r2SCAN with the coupling to phonons predicts that Ba2CuZn (P63/mmc) has a Sommerfeld coefficient γ (r2SCAN, SOC-corrected where applicable) of 12.13 mJ/(mol K²).